Formula & Symmetry & Functional & Result \\
\hline
orthorhombic Hf$_{2}$CuAl & Amm2, #38 & r²SCAN & electronic DOS at the Fermi energy 0.86 per eV per atom \\
orthorhombic La$_{2}$Ru$_{2}$Al & Immm, #71 & r²SCAN & 3p orbital population per Al atom (occupied states) 1.8; centre of gravity of the occupied Al 3p states with respect to the Fermi energy -2.71 eV \\
rhombohedral RhHf$_{3}$S$_{6}$ & R$\bar{3}$, #148 & r²SCAN & maximum ρλ over the transport axes 83.5 ×10⁻¹⁶ Ω m² \\
tetragonal MoP & I4$_{1}$md, #109 & r²SCAN & mean atoms-in-molecules (AIM) basin volume for Mo 13.6 Å³; mean atoms-in-molecules (AIM) basin volume for P 15.3 Å³ \\
hexagonal TiNb$_{4}$S$_{8}$ & P6$_{3}$/mmc, #194 & r²SCAN & magnetic moment 0.0 Bohr magnetons per atom \\
tetragonal LuAsO$_{4}$ & I4$_{1}$/amd, #141 & r²SCAN with spin–orbit coupling & spin splitting of the valence band 0.00 meV; valence-band spin-splitting coefficient α 0.00 eV Å; CB spin splitting 0.00 meV; conduction band spin splitting parameter α$_{c}$ 0.00 eV Å \\
TaFeB3 & Cmcm & r²SCAN & DOS at the Fermi level (SOC included) 0.29 per eV per atom; cohesive energy including spin-orbit coupling 6.66 eV atom⁻¹ \\
hanawaltite (Hg$_{7}$O$_{3}$Cl$_{2}$) & - & HSE06 & calculated minimum direct band gap 1.79 eV; calculated band gap with SOC 1.81 eV; calculated E$_{g}$^dir (with SOC) 1.81 eV \\